Computed values

Mo(N(CH<sub>3</sub>)<sub>2</sub>)3(NH<sub>3</sub>)* → Mo(N(CH<sub>3</sub>)<sub>2</sub>)3(NH<sub>2</sub>)* + H* on Mo/N-terminated β-Mo<sub>2</sub>N(001) by r2SCAN+rVV10//rev-vdW-DF2 (remark: the same calculation in rev-vdW-DF2 missed its lab check; may include the slab's own magnetism; the barrier may be too low, as DFT didn't follow the whole path) -> forward barrier E<sub>a</sub>,fwd, referenced to the adsorbed reactant 0.82 eV
am-In<sub>2</sub>O<sub>3</sub>, In atom (bonded to 6 O at 2.09 to 2.39 Å), defect-free, quenched sample 5 by LAK on r2SCAN geometries (remark: such values missed their lab check, which had only other elements; a learned potential made the glass) -> indium-115 quadrupolar coupling C_Q -191 MHz
an O vacancy with added S near the interface of amorphous HfO2 on amorphous InGaZnO4, 0.8 Å into the amorphous InGaZnO4 from interface 1 by HSE (remark: one site in one model; a nearby site is lower; a lower state of another sort isn't counted; includes a wider rearrangement of the stack; a lower structure may be missing; the passivant doesn't stay bonded at the defect; an unsure charge correction; not checked against measurements) -> passivation energy ΔE<sub>pass</sub> relative to solid orthorhombic S<sub>8</sub> (negative = exothermic), E<sub>F</sub> at midgap of amorphous InGaZnO<sub>4</sub> -2.74 eV, passivation energy, H<sub>2</sub>S in and H<sub>2</sub> out, exothermic < 0, Fermi level at amorphous InGaZnO<sub>4</sub> mid-gap -2.31 eV
bare Co(0001) substrate, ordered monolayer of the phosphonic acid C18H39O3P (R-PO(OH)2 → RPO3H* + ½ H2, R = octadecyl), 3.81 molecules per nm², 1 per cell by r2SCAN+rVV10 on rev-vdW-DF2 geometries (remark: not checked against measurements; uncertain by about 0.2 μB) -> m<sub>spin</sub>(coated FM slab) − m<sub>spin</sub>(uncoated FM slab) 0.4 μB per molecule
Co on Ir(111)-supported pseudomorphic bilayer Pt (one adatom) by transition-state theory on r2SCAN+rVV10 (remark: not checked against measurements; the added element's arrangement is assumed) -> hopping rate per path in the easiest direction at 25 °C 4.7e+09 s⁻¹, hopping rate per path in the easiest direction at 100 °C 1.6e+10 s⁻¹, hopping rate per path in the easiest direction at 250 °C 6.7e+10 s⁻¹
fluorinated α-Al2O3(0001), with 10.2 F per nm², ligand transfer F* + BBr3 → Br* + BFBr2, which hands Br to a top Al atom (originally bonded to 2 O and 2 F), 1.37 nm² cell by HSE06-D3(BJ)//r2SCAN+rVV10 (remark: r2SCAN+rVV10 missed its lab check on barriers; no saddle was found; the starting site has a lower form) -> effective barrier including desorption, defined as the largest rise from any state to a later state 0.44 eV
fluorinated monoclinic ZrO2(-111), with 18.0 F per nm², recoil ejection of O from the surface, kick 25° from the outward normal at a random open azimuth to the O atom, which has 3 O-Zr bonds to the surface and lies 1.89 Å below the highest atom, 1.33 nm² cell at 0 K by r²SCAN (remark: not checked against measurements) -> unrelaxed removal energy of neutral O (all atoms fixed) 9.50 eV
a-Al<sub>2</sub>O<sub>3</sub>-coated WSe<sub>2</sub> monolayer, O atom (bonded to 1 H at 0.97 Å and 2 Al at 1.78 to 2.04 Å; 0.0 Å from the defect's centre; 1.7 Å into the amorphous Al2O3 from the interface) at an O dangling bond (backed by one Al) (charge -1; 1.7 Å into the amorphous Al2O3 from the interface) in a stack by PBEsol ΔSCF on HSE06+D3(BJ) geometries (remark: atoms' shifts narrowly missed their lab check; one small model of the interface; includes a wider rearrangement of the stack; a bond of the stack has broken; the defect has rebonded away from its first site) -> oxygen 1s binding energy minus its average over the interior of the amorphous Al<sub>2</sub>O<sub>3</sub> lacking the defect -0.02 eV, oxygen 1s chemical shift excluding final-state screening, referred to the average photoemission line inside the amorphous Al<sub>2</sub>O<sub>3</sub> film without the defect -0.18 eV, final-state relaxation component of the oxygen 1s photoemission shift from the average line inside the amorphous Al<sub>2</sub>O<sub>3</sub> before the defect is introduced 0.16 eV
low-density a-InGaZnO<sub>4</sub> model with ρ = 4.75 g·cm⁻³, O atom (bonded to 2 In and 2 Zn; 3.98 Å from the defect) at two interstitial H from a split H2 (charge 0; as one H on metal and a hydroxyl; the metals nearest to either H are In at 1.7 Å, Zn at 2.4 Å, Zn at 2.4 Å, In at 2.8 Å and Zn at 3.4 Å) by HSE06 on r2SCAN geometries (remark: such values missed their lab check; a learned potential made the glass; the structure isn't a minimum in HSE06) -> nuclear quadrupole coupling constant C_Q of ¹⁷O -1.64 MHz
amorphous Ga-Zn oxide (Ga:Zn = 2:1), Zn atom (bonded to 4 O; to 5 O without the defect; 2.71 Å from the defect) at an O vacancy (charge +2; the missing O was bonded to 2 Ga and 2 Zn; nearest metals Ga at 2.1 Å, Ga at 2.3 Å, Zn at 2.4 Å, Zn at 2.7 Å and Ga at 3.6 Å) by HSE06 on r2SCAN geometries (remark: such values missed their lab check; a learned potential made the glass) -> QCC C_Q for Zn-67 20.8 MHz
wurtzite GaN (P63mc), Mn on Ga's site next to Si on Ga's site, charge +1, spin 2, about Cs symmetry, nucleus: N with 1 Mn at 1.94 Å and 3 Ga at 1.95 to 1.98 Å, 1.94 Å from the atom with the most spin by r2SCAN on HSE06 geometries (remark: in a test radical the isotropic part was over 25% off the all-electron value) -> isotropic ¹⁴N hfcc -0.93 MHz, nitrogen-14 anisotropic hyperfine parameter (A∥ − a)/2 -1.19 MHz
amorphous Ta<sub>2</sub>O<sub>5</sub> with 4.7 OH groups/nm², Hf atom (bonded to 4 Cl, and to 2 O of the surface) of intact adsorbed HfCl4, coverage 0.79 per nm² by r2SCAN ΔSCF on r2SCAN+rVV10 geometries (remark: its lab check passed, but had no case like this; one small patch, and a learned potential made the glass; the surface is metastable, as it has a lower form; its calibration, in a metal, may not carry over; less sure for a transition metal in a compound) -> E<sub>B</sub>(Hf 4f7/2) (adsorbate-free surface E<sub>vac</sub> = 0, calibrated to one experimental line) 21.79 eV
HO<sub>2</sub>⁻ cleavage of the Si–N bond in Si(NH<sub>2</sub>)<sub>2</sub>(OH)–NH<sub>2</sub> (Si3N4 cluster model) in aqueous solution, without O–O bond scission, 3 further explicit waters, etchant at 1 mol/L, associative path by ωB97M-V/SMD//B3LYP-D4 (remark: this method missed its lab check) -> electronic energy of the reactant complex relative to the isolated reactants -57.6 kJ mol⁻¹, ΔE<sub>elec</sub> of TS1 (Si-O formation) vs. separated reactants -23.4 kJ mol⁻¹, electronic energy change from the separated reactants to the first intermediate (adduct) -49.6 kJ mol⁻¹, ΔE<sub>elec</sub> of the H-transfer transition state TS2 vs. separated reactants -28.8 kJ mol⁻¹, electronic energy of the second intermediate (adduct) relative to the isolated reactants -70.2 kJ mol⁻¹, TS3 electronic energy (H transfer, vs. free reactants) -52.8 kJ mol⁻¹
CH<sub>3</sub>OH* → CH<sub>2</sub>OH* + H* on acac-precovered Mo(321) (1.8 acac/nm²), 1.67 nm² cell, acac: acetylacetonate by harmonic transition-state theory on rev-vdW-DF2 (remark: this method missed its lab check on clean surfaces' barriers; the layer has a lower arrangement that the search missed; any barrier to entering the layer is left out) -> base-10 logarithm of the reaction probability per incident gas molecule at 300 °C, if not blocked by the layer -0.3
Si0.5Ge0.5(100)-(2×1), with one H on each dimer atom, etch step (*Ge)SiH3 + *Ge-H → *Ge + *Ge + SiH4(g) (SiH4 leaving, with a neighbour's H; once the site has reacted with 2 H2), at the Si that starts bonded to H at 1.48, H at 1.48, H at 1.49 and Ge at 2.39 Å, whose 2.39 Å bond breaks, 1.22 nm² cell by r2SCAN+rVV10 (remark: one random arrangement of the alloy) -> zero-point contribution to the activation barrier -0.06 eV
Cl-doped anatase TiO<sub>2</sub> (I41/amd) with 1.56% of the O sites substituted (9.1×10²⁰ cm⁻³), periodic array of neutral dopants, at the undoped r2SCAN lattice, site symmetry m, no spin-orbit coupling by TASK on r2SCAN geometries (remark: the same calculation in HSE06 missed its lab check; another form is close in energy, and other methods may prefer it) -> calculated ΔE<sub>g</sub> (undoped host, same electron density, jellium background) 0.050 eV, optical effective mass of the undoped host with the same number of electrons added in a jellium background 0.910 m_0, unscreened ħω_p (undoped host, same electron count, jellium background) 1.18 eV
thermal ALD of W on W(110) from W(CO)6, then H2O, doses: 10 Pa for 2 s then 100 Pa for 10 s, with 5 s purges by a mean-field microkinetic model on r2SCAN+rVV10//rev-vdW-DF2 (worse than guessing on published processes) (remark: this model missed its lab check; the model has no sink for the precursor's carbon, so any that stays limits growth; saturation is unsure, as dense layers rebuild the surface; self-limited growth, with solid WO2 favoured) -> net per-cycle W growth at 400 °C 0.21 atoms/nm²
ruthenium (10-10) surface, bare before adsorption, with 1.1 × 10¹⁴ H atoms/cm² adsorbed, 0.92 nm² cell by r2SCAN+rVV10 (remark: from a provisional projection; r2SCAN+rVV10's magnetism here may be an artefact) -> average back-bond ICOHP to Ru before surface modification (bonds that stay intact, surface Ru that receives 1 added H) -1.64 eV, avg. ICOHP (Ru–Ru back bonds, intact), after modification, surface Ru bound to 1 added H -1.55 eV
oxygen vacancy in amorphous indium–silicon oxide (In:Si atomic ratio 14:1), mean over sites, Fermi level at the conduction band minimum, against ½O2 by HSE06 (relaxed in HSE06) (remark: a learned potential made the glass; not checked against measurements; some of its traps are shallow in r2SCAN, and may ionise in a larger cell) -> energy required to form the defect in charge state 0 3.36 eV
ferroelectric orthorhombic (Pca2_1) Hf<sub>0.5</sub>Zr<sub>0.5</sub>O<sub>2</sub>(111) sandwiched between short-circuited Ir(111) electrodes, 6 cation planes thick, ordered alloy, fcc Ir strained to fit the film, abrupt single-domain model, polarization counted from cubic fluorite, with 1/2 O added for each outermost cation at its top interface, polarized toward the top interface by r2SCAN+rVV10 (remark: the same calculation in HSE06 missed its lab check) -> electron Schottky barrier height with polarization pointing away from the interface 2.20 eV, n-type Schottky barrier with polarisation pointing towards the interface 2.64 eV, E<sub>F</sub> − E<sub>V</sub> at the interface that the polarisation points away from 2.41 eV, hole barrier Φ<sub>h</sub> at the interface with positive bound polarization charge 1.97 eV
hydroxyl-covered monoclinic HfO<sub>2</sub>(001) with a bridging OH density of 7.6 × 10¹⁴ cm⁻², S atom (bonded to 2 H, and to Hf of the surface; donating 2 H bonds to O) of intact adsorbed H2S, coverage 0.95 per nm² by r2SCAN on r2SCAN+rVV10 geometries -> ground-state Bader charge of S -0.12 e, Q<sub>Bader</sub> of S (final state, incl. core-hole charge) -0.13 e, number of electrons gained by the adsorbate on core-hole formation from Bader analysis, which overestimates the charge transfer 0.23
solid Y(C9H15O2)3(phen) (C9H15O2 has SMILES CC(C)C(=O)C=C([O-])C(C)C), molecular crystal, space group P21/c, 4 formula units per primitive cell, hypothetical packing copied from the Dy analogue by rev-vdW-DF2 -> mass density 1.283 g/cm^3, length of the crystallographic unique axis 23.952 Å
amorphous Ga-Zn oxide (Ga:Zn = 5:1), O atom (neighbours Ga at 1.80 Å (which has 4 O), Ga at 1.83 Å (4 O); 2.47 Å from the defect) at interstitial H (charge -1; as H on metal; nearest metals Ga at 1.6 Å, Ga at 1.6 Å, Ga at 2.9 Å, Ga at 3.0 Å and Ga at 3.3 Å) by HSE06 on r2SCAN geometries (remark: such values missed their lab check; a learned potential made the glass; usually not the lowest form at this charge; the sign means little, as η is near 1) -> nuclear quadrupole coupling constant C_Q of ¹⁷O 5.15 MHz, quadrupole asymmetry parameter η 1
ordered Mg<sub>0.125</sub>Zn<sub>0.875</sub>Se (F-43m, cubic), point defect P<sub>Mg</sub>, an ordered alloy by HSE -> spectral width of the emission at room temperature (h⁺ capture, initial q = 0) 0.51 eV
alpha-BeO, point defect N<sub>i</sub>, charge -1, no free-carrier scattering, 1e20 defects/cm³, averaged over directions by PBEsol (partly with r2SCAN force constants) + T-matrix and Boltzmann transport (remark: the same calculation in r2SCAN missed its lab check on dopants that give free carriers; the defect's scattering is probably a little low) -> phononic thermal conductivity k<sub>ph</sub> at 200 K 230 W/mK, phononic thermal conductivity k<sub>ph</sub> at 400 K 133 W/mK, phononic thermal conductivity k<sub>ph</sub> at 600 K 96.1 W/mK
Ni<sub>2</sub>Si (Pnma, orthorhombic), Mn interstitial migration, axes b < a < c by RPBE on r2SCAN geometries (remark: not checked against measurements) -> E<sub>m</sub> along [010] 0.80 eV, migration energy for three-dimensional diffusion 0.91 eV, highest saddle-point energy along the Mn diffusion path relative to bulk Mn 3.92 eV
(2×1) reconstruction of clean Ge(001), band of the bend of GeH bonded to B and two Ge (mixed with the rock of BH2 bonded to two Ge; the higher in wavenumber of 2 such; one mode per cell) at the reacting site after the step BH3(g) → BH2* + H* (at the two atoms of one dimer (bare Ge and bare Ge)), 2.6 nm² cell by r2SCAN+rVV10 (remark: other bonds also changed, which the equation doesn't show; the product may have lower forms) -> harm. freq. 552 1/cm, ν̃_harm with H replaced by ²H 396 1/cm
orthorhombic (Pca2_1) Hf<sub>0.5</sub>Zr<sub>0.5</sub>O<sub>2</sub>(001) ferroelectric capacitor with C-terminated TiC(111) electrodes at zero bias, 8 cation planes thick, ordered alloy, rock-salt TiC strained to fit the film, single domain, polarization counted from cubic fluorite by r2SCAN+rVV10 (remark: this method missed its lab check; an electrode reconstructed; an interface reacted; includes any change in the interface's bonding) -> n-type SBH difference between polarization states (away from minus toward the electrode) -0.48 eV, effective screening length of the metal–ferroelectric interface -0.035 Å
non-polar orthorhombic (Pbcn) ZrO2 with Sc on 12.5% of the cation sites and W on 6.25% of the cation sites, stress-free, one quasi-random Zr26Sc4W2O64 cell by r²SCAN (remark: not checked against measurements) -> calculated bandgap energy (counting any defect levels) 3.36 eV
monoclinic ZrO<sub>2</sub> (P21/c) with uncompensated O vacancies on 3.12% of O sites, clamped to the polar phase's (001) plane at +2% biaxial strain, in its own lowest orientation, Zr32O62 cell by HSE06 on r2SCAN+rVV10 geometries (remark: not checked against measurements) -> relative energy (polar Pca2_1 film = 0) -92.7 meV per formula unit
Si3N4 on the polar faces of Al0.25Ga0.75N, N atom (bonded to 4 Si at 1.75 to 1.99 Å; 2.8 Å from the defect's centre; 4.2 Å into the amorphous Si3N4 from the interface at the N face (000-1) of Al0.25Ga0.75N) at interstitial H (charge +1; 4.7 Å into the amorphous Si3N4 from the interface at the N face (000-1) of Al0.25Ga0.75N) in a stack by HSE (remark: one small model of the interface) -> ground-state intrinsic atomic orbital charge q<sub>IAO</sub> of N -1.03 e
amorphous In-Ga-Zn oxide (In:Ga:Zn = 2:3:1), O atom (bonded to 3 In and 1 Zn; 3.40 Å from the defect) at interstitial H (charge +1; as a hydroxyl; nearest metals Ga at 2.4 Å, Ga at 2.5 Å, Ga at 2.6 Å, In at 2.8 Å and Zn at 2.8 Å) by LAK on r2SCAN geometries (remark: such values missed their lab check; a learned potential made the glass; the sign means little, as η is near 1) -> nuclear quadrupole coupling constant C_Q of ¹⁷O -1.77 MHz